m-HfO2, nickel on the hafnium site (Ni_Hf), most favourable atomic arrangement for each defect charge by DFT-r2SCAN (remark: the spin is unsure; not checked against measurements) -> relaxation volume ΔV_rel of the 0 charge state -1.2 Å³